Calculated properties

Crystal & Symmetry & Case & Method & Remark & Result \\
\hline
NiAs-type STi & - & Cu-on-Ti substitution, substitution level 1/18 & GFN1-xTB (tight binding) & - & density of states within about 0.4 eV of the Fermi level 3.128 states/eV per atom \\
AsBiCd$_{2}$Cs$_{2}$ & No. 99 & Ga-on-Cd substitution, substitution level 1/8 & vdW-DF2 & - & density of states within about 0.4 eV of the Fermi level 0.141 states/eV per atom \\
Cr$_{2}$P$_{2}$Sr & No. 139 & - & AM05 & - & density of states within about 0.4 eV of the Fermi level 0.699 states/eV per atom; largest spin moment on one atom 1.292 μB \\
AuCuNi3Sn2 & P1 & neutral Cu vacancy, 35-atom cell & optB88-vdW & - & density of states within about 0.4 eV of the Fermi level 0.684 states/eV per atom \\
orthorhombic W3ReSe8 & Pmm2 & Mo_W defect (site 3 of 3), sublattice concentration 1/6 & r2SCAN+D3(BJ) & doubtful: the average over energy may be far from the value at the Fermi level itself, and can even change the other way & density of states within about 0.4 eV of the Fermi level 0.212 states/eV per atom \\
BiPd$_{5}$Se$_{2}$ & - & isolated sheet & optB88-vdW & - & density of states within about 0.4 eV of the Fermi level 0.593 states/eV per atom \\
Pt$_{3}$S$_{4}$Se$_{4}$Ta & No. 156 & neutral Pt vacancy (site 1 of 3), 36 atoms/cell & HSE06+D3(BJ) & - & density of states within about 0.4 eV of the Fermi level 0.318 states/eV per atom \\
FeTa$_{4}$Zn & No. 124 & - & DFT (LDA) & - & density of states within about 0.4 eV of the Fermi level 1.078 states/eV per atom \\
GaSiZr$_{4}$ & No. 97 & Al-on-Ga substitution, substitution level 1/4 & DFT-HSE06 & - & density of states within about 0.4 eV of the Fermi level 0.622 states/eV per atom \\
GaPdRuZn & No. 216 & neutral Ru on the Zn site, 32 atoms/cell & r2SCAN+rVV10 & - & density of states within about 0.4 eV of the Fermi level 0.452 states/eV per atom \\
AlCaCuZn & No. 160 & - & r2SCAN+D4 & - & density of states within about 0.4 eV of the Fermi level 0.388 states/eV per atom \\
CHf$_{2}$N$_{7}$Zr$_{6}$ & No. 2 & Nb-on-Zr substitution (site 3 of 3), substitution level 1/12 & HISS & - & density of states within about 0.4 eV of the Fermi level 0.236 states/eV per atom \\
AlSnTi$_{2}$ & No. 123 & neutral Xe at an interstitial site, 32 atoms/cell & DFT-HSE06 & - & density of states within about 0.4 eV of the Fermi level 0.518 states/eV per atom \\
Ge$_{2}$HfRh$_{3}$ & No. 194 & neutral Rh vacancy (14-fold site), 36 atoms/cell & DFT-PBEsol & - & density of states within about 0.4 eV of the Fermi level 0.413 states/eV per atom \\
HgO$_{6}$PdRh$_{2}$ & No. 65 & - & TM & - & density of states within about 0.4 eV of the Fermi level 0.651 states/eV per atom \\
MoNb$_{4}$S$_{10}$ & No. 160 & - & rVV10 & - & density of states within about 0.4 eV of the Fermi level 0.599 states/eV per atom \\